{"formula": "Lu-doped wurtzite Al₀.₈₃Sc₀.₁₇N with Lu on 8.33% of cation sites", "case": "fully relaxed, single Al₃₆Sc₈Lu₄N₄₈ SQS", "xc": "GGA-PBEsol", "remark": "not checked against measurements", "lattice constant a [Å]": 3.242, "lattice constant c [Å]": 5.014}
{"formula": "alpha-quartz SiO2", "sg": "P3221", "case": "N on O's site next to Sn on Si's site, charge 0, spin 1/2, about C1 symmetry, nucleus: N with 1 Si at 1.71 Å and 1 Sn at 1.99 Å, part of the defect and with the most spin", "xc": "HSE06 hybrid DFT", "principal ¹⁴N hyperfine value (smallest in size) [MHz]": -17.5, "principal ¹⁴N hyperfine value (middle in size) [MHz]": -19.2, "principal ¹⁴N hyperfine value (largest in size) [MHz]": 103, "core-polarization part of the isotropic ¹⁴N hyperfine coupling [MHz]": -40.8}
{"formula": "amorphous Si₃N₄ film surface with NH₂ and NH site densities of 4.3 and 4.3 nm⁻², respectively", "case": "reaction [C2H3O2]* + HfCp(NMe2)3 → NMe2* + [C2H3O2]Hf(C5H5)(NMe2)2 (HfCp(NMe2)3 = (cyclopentadienyl)tris(dimethylamido)hafnium) at a full inhibitor layer of acetic acid (bound by AcOH + NH2* → C2H3O2* + NH3; 4.3 per nm²), at a gas pressure of 10 Pa, in a 1.16 nm² simulation cell", "xc": "transition-state theory on optB88-vdW//r²SCAN+rVV10", "remark": "not checked against measurements; a higher saddle may lie on the way; its edge-sharing tetrahedra may be unusually reactive; one patch of a glass that a learned potential made; the slab has a lower form; with estimated vibrations", "log10 of the net rate per site in s⁻¹, ignoring competing reactions (150 °C)": -32.5, "log10 of the net rate per site in s⁻¹, ignoring competing reactions (250 °C)": -27.1, "log10 of the net rate per site in s⁻¹, ignoring competing reactions (350 °C)": -23.4}
{"formula": "reaction H2* → 2 H* on Ir(111) precovered with 1.2 (MeCp) per nm²", "case": "in-plane cell area 1.61 nm²", "xc": "RPBE//rev-vdW-DF2", "remark": "not checked against measurements", "reaction energy (each species adsorbed separately) [eV]": -0.56}
{"formula": "gas-phase dissociative electron attachment e⁻ + HfCp2H2 → HfCp2H + H⁻", "xc": "ωB97M-V//ωB97X-D3(BJ)", "remark": "not checked against measurements", "thermochemical threshold energy at 0 K [eV]": 2.40}
{"formula": "melt-quenched amorphous InGaZnO₄ (quench rate 270 K/ps)", "case": "O atom (bonded to 2 In, 1 Ga and 1 Zn; 3.30 Å from the defect) at interstitial H (charge -1; as H on metal; nearest metals In at 1.8 Å, Zn at 2.0 Å, Zn at 2.5 Å, Ga at 3.2 Å and Zn at 3.2 Å)", "xc": "HSE06 on r²SCAN geometries", "remark": "such values missed their lab check; a learned potential made the glass; usually not the lowest form at this charge; includes a lasting rearrangement of the glass; the sign means little, as η is near 1", "quadrupole coupling C_Q of ¹⁷O [MHz]": 1.72}
{"formula": "gas-phase reaction Al(CH3)BrCl → Al(CH3)Br + Cl", "xc": "a collision-limit estimate on ωB97M(2)//PBE0-D3(BJ) with Lindemann falloff", "remark": "not checked against measurements", "log10 of an upper bound on the rate constant in s⁻¹ (300 °C, in 100 Pa of N2)": -28.3}
{"formula": "gas-phase reaction BHI2 → BI2 + H", "xc": "RPBE//PBE0-D3(BJ)", "remark": "not checked against measurements", "reaction enthalpy at 298 K [kJ/mol]": 390.7}
{"formula": "gas-phase reaction TiCl2(OiPr)2 → TiCl(OiPr)2 + Cl", "xc": "r²SCAN-D4//PBE0-D3(BJ)", "bond dissociation enthalpy at 298 K [kJ/mol]": 434.2}
{"formula": "solid Ga2(NEt2)2(tBu)2Cl2", "case": "molecular solid crystallizing in P1̄, primitive cell containing 1 formula unit", "xc": "rev-vdW-DF2", "density [g/cm³]": 1.445, "lowest optical phonon wavenumber at Γ [cm-1]": 47}
{"formula": "Ge–Si bond cleavage in GeH(GeH₃)(SiH₃)-SiH₃ (a cluster model of SiGe) by HF in aqueous solution", "case": "3 additional explicit water molecules, 1 M etchant, direct pathway without adduct formation", "xc": "PBE0-D3(BJ)/SMD//B3LYP-D4", "remark": "this method missed its lab check", "Gibbs energy of the reactant complex relative to the separated reactants (25 °C) [kJ/mol]": 28.2, "Gibbs energy of the transition state relative to the separated reactants (Ge-F forms, Ge-Si breaks and 3 H transfers, 25 °C) [kJ/mol]": 179.6, "Gibbs energy of the product complex relative to the separated reactants (25 °C) [kJ/mol]": 50.5}
{"formula": "gaseous GeMe4⁺", "case": "doublet, cation of: tetramethylgermane", "xc": "ωB97X-D3(BJ)", "zero-point energy [eV]": 3.915}
{"formula": "Dy2O3", "sg": "Ia-3", "case": "interstitial Mg, in the growth that favours it most, with chemical potentials relative to the elements of 0 eV for Mg", "xc": "r²SCAN with HSE06 band edges", "remark": "a lower state may be missing; the guest's 4f shell is frozen; not checked against measurements", "formation energy with Fermi level at valence band top (charge +2) [eV]": -5.64, "formation energy with Fermi level in mid gap [eV]": -0.19}
{"formula": "Ge(100)-(2×1), with one H on each dimer atom", "case": "reaction SnCl4 → SnCl3* + Cl*, 1.28 nm² cell", "xc": "optB88-vdW//r²SCAN+rVV10", "remark": "r2SCAN+rVV10 missed its lab check on barriers; a lower path may exist", "activation barrier (from the adsorbed state) [eV]": 1.19, "transition-state energy (relative to the separated reactants) [eV]": 0.66}
{"formula": "NiAs-type ScTe", "sg": "P6₃/mmc, No. 194", "case": "geometry optimized at the r²SCAN level", "xc": "r2SCAN meta-GGA", "remark": "without dispersion, so weakly bound layers or chains may lie too far apart", "mean Fermi velocity [×10⁵ m/s]": 3.97}
{"formula": "rhombohedral Ni₃C", "xc": "rev-vdW-DF2", "remark": "not checked against measurements", "harmonic free energy of formation at 200 °C [eV/atom]": 0.015, "harmonic free energy of formation at 300 °C [eV/atom]": 0.012, "harmonic free energy of formation at 400 °C [eV/atom]": 0.009}